Calculated properties

Crystal, Case, Theory, Remark, "Infrared intensity (per cell, field normal to the surface) [km/mol]"
"hydroxylated α-cristobalite SiO2(101) (single silanols, 4.9 OH/nm²)", "band of the rock of CH3 bonded to N (mixed with the antisymmetric deformation of CH3 bonded to N; the highest in wavenumber of 3 such; 3 modes per cell) at the reacting site after the step La-O-H* + Hf(NMe2)4 → La-O-Hf(NMe2)3* + HNMe2 (earlier: LaCp3 binds at O-H and loses Cp as CpH, then H2O replaces the grafted group's Cp with OH, releasing CpH (twice)), 1.6 nm² cell", DFT (PBEsol), "not checked against measurements; another conformer than in r2SCAN+rVV10; other bonds also changed, which the equation doesn't show; the product may have lower forms", 11